Computed values

## 3C-GaP, migration of the vanadium interstitial, path: the lowest for long-range travel, charge 0
DFT (PBEsol) results
remark: not checked against measurements
diffusion energy barrier: 0.96 eV
volume of migration, defined as +∂E_m/∂p: 8.9 Å3
strain derivative of the migration barrier for biaxial strain in the (001) plane (tensile positive): -53 meV/%
lowest (signed) strain coefficient of the migration energy among orientations, under uniaxial tension along [110]: -41 meV/%
highest change in migration barrier per unit tensile strain over all orientations, uniaxial stress along [110]: -10 meV/%

## bare wurtzite ZnO(10-10), surface O atom (bonded to H and 3 Zn; donating an H bond to S; 0.1 Å below the adsorbate-free surface's top heavy atom) beside reacted EtSH (split into C2H5S (on Zn) and H (on O)), coverage 0.75 per nm²
r2SCAN+rVV10 results
remark: other products may be lower
r(O-H): 1.01 Å
O-Zn bond length (min): 1.92 Å
maximum O–Zn bond length: 2.04 Å
r(H···S) as hydrogen-bond donor: 2.05 Å

## β-Si3N4, Hf–Hf defect pair (Hf_Si–Hf_Si), charge -1, spin 1/2, about C1 symmetry, nucleus: Si with 4 N at 1.68 to 1.74 Å, 3.24 Å from the atom with the most spin
PBEsol on HSE06 geometries results
integrated spin magnetization in the atom's Voronoi volume: 0.002 electrons

## wurtzite AlN (P63mc), K on Al's site, charge -2, atom: Al with 4 N at 1.80 to 1.92 Å, 3.2 Å from the defect
DFT (r2SCAN) results
Al Bader charge q (ground state): 2.39 e
Al Bader charge variation ΔQ with respect to the perfect lattice: -0.01 e

## zincblende BN, interstitial H atom (H_i), spin-polarized, total moment 1 μB at charge state 0 and 0 μB at charge state -1, not the lowest-energy structure but a metastable one at charge state -1
hybrid DFT (HSE06) results
remark: such energies were too low in their lab check
vertical defect-to-conduction-band transition energy, initial charge -1: 1.71 eV
E_em for hole capture at q = -1 (vertical, if radiative): 4.08 eV

## OH-terminated α-cristobalite SiO2(101) with 4.9 OH nm⁻² as single silanols, reaction O-BBr2* + H2O → O-BBr(OH)* + HBr (co-reactant's ligand exchange; following O-H* + BBr3 → O-BBr2* + HBr; the grafted B is bonded to one O of the surface), in-plane supercell area of 1.63 nm²
HSE06-D3(BJ)//r2SCAN+rVV10 with a CCSD(T) cluster correction results
remark: not checked against measurements
binding energy of the reactant to the surface (negative if bound): -1.06 eV
reaction energy from separated reactants to separated products: -0.56 eV
net energy change for adsorption plus surface reaction, starting from separated reactants and excluding product desorption: -0.90 eV
ΔE_des (gaseous product): 0.34 eV

## clean (10-10) surface of InN, reaction Ga(C2H5)3(g) → Ga(C2H5)2* + C2H5* (dissociative adsorption; Ga(C2H5)2 goes to the N atom and C2H5 to the In atom) at two top atoms that face each other across a trough (bare In and bare N), A = 1.61 nm² per surface cell
r2SCAN+rVV10 results
ZPE contribution to the surface reaction barrier E_a, referenced to the adsorbed reactant: -0.02 eV
ZPE contribution to the saddle-point energy relative to the separated reactants: -0.03 eV
ZPE shift of the initial-state adsorption energy (before reaction): -0.01 eV
ZPE contribution to the overall reaction energy, from the separated reactants to the product: 0.00 eV

## bilayer of MoSiGeN4 (N-Si-N-Mo-N-Ge-N from the bottom) on WSi2N4 in AbBcBbA AcCbCcA stacking, stacking sequence read from the bottom up, capital letters denote anions, lattice-matched by strain
HSE06-D3(BJ) on r2SCAN+rVV10 geometries results
remark: not checked against measurements
ΔV (top vacuum − bottom vacuum): -582.3 mV

## SiH2I2* dissociation into SiH2I* and I* on Si-terminated NiSi2(111) with 8.7 preadsorbed Cl atoms per nm², in-plane cell area 1.15 nm²
harmonic transition-state theory on rev-vdW-DF2 results
remark: this method missed its lab check on clean surfaces' barriers; the barrier may be too high, as the path starts above the reactants' lowest state; the surface itself rearranges; the layer rearranges into a higher form than its reference, and a lower one may exist
log10 of the reactive sticking coefficient at 300 °C, neglecting site blocking by the layer: -23.6

## bare Co(0001), surface Co atom (bonded to 9 Co, and to Cl of the adsorbate; 0.1 Å above the adsorbate-free surface's top heavy atom; one of 3 alike) beside adsorbed atomic Cl, coverage 1.19 per nm²
PBEsol ΔSCF on r2SCAN+rVV10 geometries results
remark: about the mean of a spin-split line
XPS chemical shift of Co 2p3/2 from the substrate component: -0.21 eV

## Nb-doped InGaZnO4 (R3m, 4% of Ga sites, 4.9×10²⁰ cm⁻³), Ga and Zn ordered into separate layers, periodic C_1h impurity centers in the neutral charge state, lattice vectors from r2SCAN before doping, SOC off
LAK on r2SCAN geometries results
remark: the same calculation in HSE06 missed its lab check
BM shift (undoped host, RBA, same electron density n): 1.119 eV
optical effective mass of the undoped host in the rigid-band approximation at the same electron concentration: 0.417 m0
unscreened Drude plasma frequency of the pure host with equivalent rigid-band electron doping: 1.80 eV

## In-Ga-Zn oxide (amorphous, 1:4:1 metal atomic ratio), Ga atom (with a share of the trapped electrons; neighbours O at 1.87, 1.89 and 2.09 Å; nearest metal Zn at 2.47 Å; 1.49 Å from the defect) at an O vacancy (charge 0; the missing O was bonded to 1 In, 2 Ga and 1 Zn; nearest metals Ga at 1.5 Å, Zn at 1.7 Å, Ga at 2.3 Å, In at 2.3 Å and Ga at 3.5 Å)
DFT (r2SCAN) results
remark: a learned potential made the glass
increase in s-electron count within the atomic sphere relative to the same atom without the defect: 0.13

## HfZrO4 (Pc), Mg on Hf's site next to Ta on Hf's site, polar orthorhombic phase, Hf and Zr in alternate (001) planes, charge 0, spin 1/2, about C1 symmetry, nucleus: Zr with 7 O at 2.02 to 2.28 Å, 2.28 Å from the atom with the most spin
hybrid DFT (HSE06) results
remark: the isotropic part is numerically unsure by about 3 MHz; the isotropic part lacks core polarization
smallest-magnitude principal value of the ⁹¹Zr hyperfine tensor: 9.33 MHz
intermediate-magnitude principal value of the ⁹¹Zr hyperfine tensor: 9.91 MHz
⁹¹Zr hyperfine interaction tensor eigenvalue of greatest magnitude: 10.1 MHz

## B-Nb2O5 (C2/c), Pt on Nb's site
DFT (r2SCAN) results
Q_Bader(Pt), q = +2: 2.13 e
Q_Bader(Pt), q = +1: 2.05 e
Q_Bader(Pt), q = 0: 1.91 e
Q_Bader(Pt), q = -1: 1.81 e
Q_Bader(Pt), q = -2: 1.60 e
Q_Bader(Pt), q = -3: 1.38 e

## Ga(CH2)(CH3)2 + HBr abstraction channel of the gas-phase Br + Ga(CH3)3 reaction
ωB97M-V//ωB97X-D3(BJ) results
Eckart κ(T) for the highest transition state at T = 100 °C: 1
Eckart κ(T) for the highest transition state at T = 200 °C: 1
Eckart κ(T) for the highest transition state at T = 300 °C: 1
Eckart κ(T) for the highest transition state at T = 400 °C: 1

## hexagonal La2O3 (P-3m1), Hf on La's site next to Zr on La's site, in its lowest form at each charge
DFT (r2SCAN) results
remark: not checked against measurements
(0/+2) defect level above the top of the valence band: 3.78 eV
dε(+2/0)/dP, referenced to the VBM: 8 meV/GPa
d[E_C − ε(+2/0)]/dP: -6 meV/GPa

## aqueous reaction H3PO4 + H8O7Si5 (SMILES O[Si]12O[SiH2]O[SiH](O[SiH2]O1)O[SiH2]O2) → H2O + H9O10PSi5 (SMILES O=P(O)(O)O[Si]12O[SiH2]O[SiH](O[SiH2]O1)O[SiH2]O2), undissociated solutes at 1 mol L⁻¹ in pure water, no explicit solvent molecules
ωB97M-V/SMD//B3LYP-D4 results
remark: checked against only a few measurements
change in Gibbs energy on reaction at 25 °C: 16.3 kJ mol⁻¹
electronic energy change of the reaction: -7.8 kJ mol⁻¹

## non-defective Si-O bond near the SiO2-on-GaN(1-100) interface, 1.3 Å into the amorphous SiO2 from interface 1, total charge 0, reaction: among the atoms of Si-O + a free H atom, a step that forms O-H
HISS results
remark: one path at one site in one model; not checked against measurements
reactant-state energy relative to the neutral site and a H atom in vacuum: 0.12 eV

## (010) face of orthorhombic NiSi (Pnma, b shortest), initially bare, with oxygen adsorbed at an areal density of 0.9 atoms nm⁻², surface area of 1.13 nm² per cell
rev-vdW-DF2//r2SCAN+rVV10 results
remark: a rebuilt layer, which a real surface needn't reach; the starting surface has a lower form
surface work function: 5.06 eV
ΔΦ relative to the unmodified surface: 0.19 eV

## wurtzite AlN co-doped with Ca (8.33% of cation sites) and Hf (8.33% of cation sites), (0001)-oriented film at -3% epitaxial strain, biaxial, one Al40Ca4Hf4N48 special quasirandom structure, uniform switching through the hexagonal layered (h-BN-type) phase
DFT (LDA) results
remark: the same calculation in r2SCAN+rVV10 missed its lab check; real films switch at far lower fields
theoretical intrinsic coercivity from the steepest slope of the polarization-reversal path, forward: 44.6 MV/cm
backward intrinsic coercive field (maximum-slope estimate from the switching path): 41.8 MV/cm

## isolated Al adatom on Cu(100) under 3% biaxial tensile strain
r2SCAN+rVV10 results
shortest distance to an Cu atom at the transition state of the lowest-barrier hop: 2.34 Å
Δz from the clean surface's topmost atom, at the saddle point of the hop with the lowest activation energy: 1.87 Å
q_Bader(TS), lowest-barrier hop: 0.78 e
absolute Hirshfeld spin moment of the adatom at the saddle point of the easiest hop: 0.00 μB

## Ag/Al(111) (single adatom, 1.5% biaxial compression)
RPBE results
remark: not checked against measurements
activation energy for adatom hopping along the easiest direction: 0.065 eV

## LaF3(0001) slab, reaction La* + F* + NH3(g) → La(NH2)* + HF(g) at a top La atom (originally bonded to 9 F), surface area of 1.33 nm² per cell
HSE06-D3(BJ)//r2SCAN+rVV10 results
remark: not checked against measurements
reaction energy of the ligand's uptake: 1.42 eV

## W2N (I41/amd), free-standing 0.64 nm thick (100) film, 3 atomic layers, 300 K, current along [001]
PBEsol + non-self-consistent spin-orbit coupling on rescaled r2SCAN geometries results
remark: not checked against measurements
conductance per unit width in the ballistic limit (Fermi energy shifted by -0.2 eV): 3.12 G₀/nm
conductance per unit width in the ballistic limit (Fermi energy shifted by -0.1 eV): 3.80 G₀/nm
conductance per unit width in the ballistic limit (Fermi energy shifted by +0.1 eV): 2.50 G₀/nm
conductance per unit width in the ballistic limit (Fermi energy shifted by +0.2 eV): 3.62 G₀/nm